DFT results

With r2SCAN molecular dynamics, we obtain for one impact of a neutral 12 eV He atom on p(2×2) asymmetric-dimer model of clean Si(100) (incident along the normal, aimed at a point 0.1 Å from the middle of the widest gap between the top atoms, on a line that passes 2.00 Å from Si 1.4 Å below the top and 0.10 Å from Si 2.7 Å below the top, slab at 0 K, at the moment of the greatest force on the projectile) (remark: one trajectory, not a mean) a total force on the impinging particle of 28.1 eV/Å, a nearest-neighbour projectile–Si separation d_NN of 1.04 angstrom, a projectile depth d below the host's uppermost atom (d < 0 above it) of 1.70 angstrom and an E_kin of the projectile of 0.25 eV.
Calculations on the gas-phase reaction AlCpCl2 → AlCl2 + Cp with CCSD(T)//PBE0-D3(BJ) (remark: not checked against measurements) yield a ΔH_diss(298 K) of the bond of 334.7 kJ mol⁻¹.
With r2SCAN on HSE06 geometries, we obtain for an antimony dopant on a nitrogen site in beta-Si3N4 in #176 (charge -3, spin 1/2, on the N site with 3 Si at a mean 1.74 Å, about C1 symmetry, nucleus: Sb with 3 Si at 2.39 to 2.69 Å, part of the defect and with the most spin) (remark: this charge is never the stable one) a ¹²¹Sb nuclear quadrupole coupling constant of 340 MHz and a net spin within the atom's Voronoi cell of 0.246 electrons.
With ωB97M-V//ωB97X-D3(BJ), we obtain for the gas-phase dissociation Rh(C5Me5)(CO)⁻ → Rh(CO) + C5Me5⁻ (remark: not checked against measurements) an energy of dissociation at 0 K of 2.71 eV.
Calculations on a surface Ir atom (bonded to H and 9 Ir; level with the adsorbate-free surface's top heavy atom; one of 3 alike) beside reacted B2H6 (split into B2H3 (on Ir) and 3 × H (on Ir)) on clean Ir(111) (adsorbed at a surface density of 0.98 × 10¹⁴ per cm²) with PBEsol ΔSCF on r2SCAN+rVV10 geometries (remark: its lab check passed, but had no case like this; other products may be lower) yield an E_B(Ir 4f7/2) (E_F = 0, calibrated to one experimental line) of 60.33 eV and a ΔBE(Ir 4f7/2) vs. the substrate peak of -0.48 eV.
Calculations on Ti_Si at the Si core of the basal-plane 90° Shockley partial dislocation in SiC in #186 (4H polytype, Burgers vector 1/3⟨1-100⟩, line along ⟨11-20⟩, glide plane (0001), core structure: glide set, with the single-period reconstruction, one defect per 12.3 Å of line) with DFT-r2SCAN (remark: this method missed its lab check in Si) yield a segregation energy to the dislocation with E_F at VBM + 0.51 eV, sign chosen so that positive means attraction of 1.23 eV and a segregation energy to the dislocation with E_F at VBM + 2.07 eV, sign chosen so that positive means attraction of 0.72 eV.
Calculations on Pb on Ti's site in anatase TiO2 in I41/amd with DFT-r2SCAN (remark: this charge state isn't settled) yield a lead Bader net charge at a total defect charge of +4 of 2.20 e, a lead Bader net charge at a total defect charge of +3 of 2.21 e, a lead Bader net charge at a total defect charge of +1 of 2.28 e, a lead Bader net charge at a total defect charge of 0 of 2.31 e and a lead Bader net charge at a total defect charge of -2 of 1.57 e.
With DD-PBE0 on r2SCAN+rVV10 geometries, we obtain for CaTiO3 perovskite containing 1 calcium vacancy and 1 oxygen vacancy per 8 formula units (relaxed to zero stress, lowest-energy configuration sampled, SG P1) (remark: not checked against measurements; functionals give different space groups) a theoretical band gap of 4.10 eV.
With CCSD(T)//ωB97X-D3(BJ), we obtain for the gas-phase ion-pair formation e⁻ + NbFCl2 → NbCl2⁺ + F⁻ + e⁻ (remark: not checked against measurements) a 0 K thermochemical limit for the reaction of 10.59 eV.
Calculations on Sr3Ag2 in #148 (DFT-r2SCAN optimised crystal structure) with r2SCAN+SOC yield a ⟨v_F⟩ of 3.86 ×10⁵ m/s.
With harmonic transition-state theory on rev-vdW-DF2, we obtain for the surface reaction N(CH3)3_ads → CH3N(CH2)CH3_ads + H_ads on single-crystal Ru(0001) (remark: this method missed its lab check on barriers) a decadic logarithm of the forward rate coefficient in s⁻¹ at 200 °C of 7.4, a decadic logarithm of the forward rate coefficient in s⁻¹ at 300 °C of 8.4, a decadic logarithm of the forward rate coefficient in s⁻¹ at 400 °C of 9.0, a log10 k_b (s⁻¹ per site, unit coverages) at 300 °C of 4.0 and a log10 of the reaction probability per gas-surface collision at 300 °C of 0.0.
With scalar-relativistic PBE0, we obtain for an isolated pair of neutral Ne and Rb atoms (lowest electronic state found, relative to the separate atoms) (remark: not checked against measurements) an interaction energy at a separation of 0.5 Å of 781.1 eV, an interaction energy at a separation of 0.6 Å of 459.5 eV, an interaction energy at a separation of 0.7 Å of 271.5 eV, an interaction energy at a separation of 0.8 Å of 163.2 eV, an interaction energy at a separation of 0.9 Å of 102.3 eV and an interaction energy at a separation of 1 Å of 67.35 eV.
Calculations on an In atom (neighbours O at 2.11, 2.12, 2.16, 2.18, 2.27 and 2.54 Å; nearest metal In at 3.21 Å; 4.76 Å from the defect) at an O vacancy (charge +1; the missing O was bonded to 1 In and 2 Ga; nearest metals Ga at 1.9 Å, Ga at 2.0 Å, In at 2.5 Å, In at 2.9 Å and Ga at 3.2 Å) in indium gallium oxide (amorphous, 1 In per 1 Ga) with LAK on r2SCAN geometries (remark: a learned potential made the glass; it may ionize in a larger cell; this form is never the stable one in HSE06) yield a N_s↑ − N_s↓ in the atom's PAW sphere of 0.005 electrons, an α minus β p-electron population in the atom's PAW sphere of 0.003 electrons and a l = 2 spin population in the atom's PAW augmentation sphere of 0.001 electrons.
With scalar-relativistic r2SCAN, we obtain for an isolated neutral Sc–La atom pair (scandium projectile, lanthanum target at rest, energies in the laboratory system, classical scattering by the repulsive branch of the lowest state identified) (remark: not checked against measurements) a S_n at 132 eV of 227 eV Å², a S_n at 397 eV of 417 eV Å², a S_n at 1324 eV of 714 eV Å² and a S_n at 3971 eV of 1100 eV Å².
With r2SCAN + Boltzmann transport with a constant mean free path, we obtain for OsSi in Pm-3m (r2SCAN structure) (remark: not checked against measurements) a transverse orbital magnetoresistance Δρ/ρ at Bλ = 100 T nm (averaged over three axes) of 2.5 %, a transverse orbital magnetoresistance Δρ/ρ at Bλ = 1000 T nm (averaged over three axes) of 51 %, a longitudinal orbital MR ratio [ρ(B) − ρ(0)]/ρ(0) at Bℓ = 100 T nm, three-axis mean of 1.4 % and a longitudinal orbital MR ratio [ρ(B) − ρ(0)]/ρ(0) at Bℓ = 1000 T nm, three-axis mean of 19 %.
Calculations on rocksalt-structured GaN with substitutional Yb at a cation fraction of 16.7% (zero pressure, one Ga40Yb8N48 SQS) with DFT (LDA) (remark: the same calculation in r2SCAN+rVV10 missed its lab check) yield a ΔE vs. wurtzite (B4) of 606.5 meV per formula unit.